Simulation summary

compound  space group  case  functional  remark  result
zinc-blende GaP  F-43m  Te on P's site next to a vacancy of Ga, charge -1, spin 1/2, about Cs symmetry, nucleus: P with 3 Ga at 2.31 to 2.33 Å, 3.73 Å from the atom with the most spin, mean of 2 alike  HSE06  -  integrated spin magnetization in the atom's Voronoi volume 0.031 electrons; net s-electron spin within the atom's projector augmented-wave sphere 0.003 electrons; spin-up minus spin-down p occupation in the atom's PAW sphere 0.017 electrons
monoclinic HfO2  -  silver-on-hafnium substitution (Ag_Hf), charge 0, spin 1/2, about C1 symmetry, nucleus: Hf with 7 O at 2.04 to 2.26 Å, 2.1 Å from the atom with the most spin  HSE06  -  integrated spin magnetization in the atom's Voronoi volume -0.007 electrons; net s-electron spin within the atom's projector augmented-wave sphere -0.001 electrons; spin-up minus spin-down p occupation in the atom's PAW sphere -0.001 electrons; N_d↑ − N_d↓ in the atom's PAW sphere -0.009 electrons
4H-SiC  -  beryllium-on-silicon substitution (Be_Si), 4H polytype, charge -1, spin 1/2, on the hexagonal site of Si, about Cs symmetry, nucleus: Si with 4 C at 1.85 to 1.90 Å, 1.85 Å from the atom with the most spin, mean of 2 alike  r2SCAN on HSE06 geometries  -  integrated spin magnetization in the atom's Voronoi volume 0.003 electrons
cubic diamond (C)  -  sulfur–vacancy pair (V_C–S_C), charge -1, spin 1/2, about D3d symmetry, nucleus: C with 4 C at 1.54 to 1.55 Å, 5.67 Å from the atom with the most spin, mean of 6 alike  r2SCAN on HSE06 geometries  -  integrated spin magnetization in the atom's Voronoi volume 0.004 electrons
wurtzite AlN  P63mc, hexagonal  lithium-on-aluminum substitution neighboring a beryllium-on-aluminum substitution (Li_Al–Be_Al), charge -1, spin 1, about C1 symmetry, nucleus: Al with 4 N at 1.85 to 1.92 Å, 3.09 Å from the atom with the most spin  HSE06  -  integrated spin magnetization in the atom's Voronoi volume -0.001 electrons; net s-electron spin within the atom's projector augmented-wave sphere -0.003 electrons; spin-up minus spin-down p occupation in the atom's PAW sphere -0.005 electrons; N_d↑ − N_d↓ in the atom's PAW sphere 0.004 electrons
anatase TiO2  -  chromium-on-titanium substitution (Cr_Ti), charge 0, spin 1, about C2v symmetry, nucleus: Ti with 6 O at 1.94 to 1.98 Å, 3.75 Å from the atom with the most spin, mean of 2 alike  r2SCAN on HSE06 geometries  -  integrated spin magnetization in the atom's Voronoi volume 0.006 electrons
diamond cubic Si  Fd-3m  Bi on Si's site next to a vacancy of Si, charge 0, spin 1/2, about Cs symmetry, nucleus: Si with 4 Si at 2.36 Å, 3.84 Å from the atom with the most spin, mean of 2 alike  DD-PBE0 on HSE06 geometries  the ground state is unsure; may be spin-contaminated  integrated spin magnetization in the atom's Voronoi volume 0.030 electrons
zincblende GaAs  F-43m, cubic  gallium antisite on the arsenic site neighboring a gallium antisite on the arsenic site (Ga_As–Ga_As), charge 0, spin 1, about Cs symmetry, nucleus: Ga with 3 As at 2.44 to 2.45 Å and 1 Ga at 2.57 Å, 2.57 Å from the atom with the most spin, mean of 2 alike  HSE06  the ground state is unsure  integrated spin magnetization in the atom's Voronoi volume 0.222 electrons; net s-electron spin within the atom's projector augmented-wave sphere 0.025 electrons; spin-up minus spin-down p occupation in the atom's PAW sphere 0.164 electrons; N_d↑ − N_d↓ in the atom's PAW sphere 0.013 electrons